Calculated properties

GGA-PBEsol gives monoclinic Mg3Zn3Te2Se4 (No. 8) a mean Te–neighbor distance (4 nearest neighbors) of 2.701 Å and a mean Se–neighbor distance (4 nearest neighbors) of 2.515 Å.

GGA-PBEsol predicts that the orthorhombic TiW(010) surface (No. 65) (4.5 Å film) has a surface energy per unit area of 2.71 J/m^2.

LDA predicts that the rhombohedral NaNCO(11-20) surface (No. 160) (5.2 Å film) has a surface energy per unit area of 0.31 J/m^2.

HSE predicts that a neutral Ga vacancy in Ga2Al2SnO8 (C2/m) (39-atom cell) has a calculated width of the largest electronic gap close to EF of 2.098 eV, a calculated energy gap between occupied and unoccupied states of 0.920 eV, a total magnetization of the cell of 3 μB and a maximum local spin moment of 0.825 μB.

r2SCAN+rVV10 predicts that Sn7Si (P-43m) (remark: doubtful: it includes the strain energy of another functional's geometry) has a heat of formation of 0.06 eV atom⁻¹.

GGA-PBEsol gives the orthorhombic ZrTiC2(010) surface (No. 59) (9.1 Å film) a N(E) within ~0.2 eV of EF of 0.181 states/eV per atom.

GGA-PBEsol gives trigonal HfNb2 (No. 164) a cell length a of 4.702 Å and a cell length c of 5.844 Å.

GGA-PBEsol predicts that a silver dopant on a cadmium site (AgCd) in wurtzite CdO (under -1% of biaxial strain in the (0001) plane, 12.5% Ag) has a total magnetization of the cell of 0.995 μB and a maximum local spin moment of 0.312 μB.

r²SCAN gives a neutral nitrogen interstitial defect (N_i) in rhombohedral ZnAl3C3 (No. 160) (28-atom cell, from the pure elements) a formation energy of -0.68 eV.

GGA-PBE predicts that an arsenic dopant on a germanium site (AsGe) in trigonal GeSi4C (No. 156) (under -2% of biaxial strain in the (0001) plane (on the ordered crystal's own axes), 1 in 4) has a N(E) within ~0.4 eV of EF of 0.175 states/eV per atom.

GGA-PBEsol predicts that a neutral oxygen-site vacancy (VO) in trigonal CdSiMoO6 (No. 149) (27-atom cell) has a calculated width of the largest electronic gap close to EF of 1.930 eV and a calculated energy gap between occupied and unoccupied states of 0.000 eV.

In the lab, VSi2 (P6222) shows a work function of 3.2 eV (298 K). GGA-PBEsol gives the (0001) surface of C40 VSi2 (P6422) (4.2 Å film) a work function Φ of 4.40 eV.

MACE-MPA-0+D3(BJ) (machine-learned potential) gives O substituting for N (site 3 of 4) in Sc5InN6 (P2/m) (1 in 12) a substitutional energy of -2.98 eV.

GGA-PBE predicts that the (11-20) surface of Rb2PdC2 (P-3m1) (8.0 Å film) has an EA of 1.92 eV.

GGA-PBEsol predicts that Al2NP (P3m1) has a volume of 15.0 Å3/atom.

Measurements on TiO2 (rutile, P42/mnm) find a mean surface energy of 2.2 J/m² (calorimetry). GGA-PBEsol predicts that the baddeleyite-type TiO2(100) surface (No. 14) (14.1 Å film) has a surface energy per unit area of 1.22 J/m^2.

LDA predicts that CsTlSnF6 (P3m1) has a calculated band gap of 4.76 eV.

GGA-PBE gives the monoclinic AgAlSSe(010) surface (No. 9) (8.3 Å film) a surface energy per unit area of 0.35 J/m^2.

PET-OMat-S (machine-learned potential) predicts that hexagonal Ta3Nb2VN6 (No. 174) has a volume of 11.3 Å3/atom.

PW91 gives a (10-10) thin film of Ti2O (about 10 Å thick) a N(E) within ~0.2 eV of EF of 1.239 states/eV per atom.

MACE-MPA-0 (machine-learned potential) predicts that Hf3ZrO8 (P1) has a heat of formation of -3.68 eV atom⁻¹.

LDA predicts that a sheet of GeSb2Se2Te2 (R3m) (2 layers) (remark: doubtful) has a work function Φ of 5.37 eV.

Stillinger-Weber (force field) predicts that the monoclinic Cd2HgS2Se(010) surface (No. 8) (8.3 Å film) has a surface energy per unit area of 0.78 J/m^2.

r²SCAN gives the (11-20) surface of NiAs-type PtSn (P63/mmc) (6.2 Å film) a N(E) within ~0.2 eV of EF of 0.380 states/eV per atom.

In experiments on SiO2 (amorphous), the electron affinity is 0.9 eV (300 K, approximate). GGA-PBE gives the tetragonal SiO2(110) surface (No. 82) (12.3 Å film) an EA of 3.86 eV.

HSE06@PBE gives a neutral molybdenum antisite on the sulfur site (MoS) in hexagonal MoSSe (No. 187) (under +2% of biaxial strain in the (0001) plane, 24-atom cell) a total magnetization of the cell of 2 μB and a maximum local spin moment of 1.685 μB.

MACE-MPA-0 (machine-learned potential) gives orthorhombic ZrPtSiGe (No. 25) a heat of formation of -0.64 eV atom⁻¹.

Experimentally, GaN (P63mc) has an electron affinity of 4.1 eV (n-type). BLYP predicts that the zinc-blende GaN(110) surface (No. 216) (6.4 Å film) has an EA of 4.10 eV.

LDA predicts that the rhombohedral Hg2AsI(11-20) surface (No. 160) (8.9 Å film) has an EA of 4.20 eV.

MACE-MPA-0 (machine-learned potential) predicts that the monoclinic GaScO3(100) surface (No. 12) (19.0 Å film) has a surface energy per unit area of 0.54 J/m^2.

BLYP predicts that rhombohedral Ru4GeSi3 (No. 146) has a calculated energy gap between occupied and unoccupied states of 0.169 eV.

r²SCAN predicts that monoclinic SnPbSi4C3Ge3 (No. 8) has a N(E) within ~0.4 eV of EF of 0.215 states/eV per atom.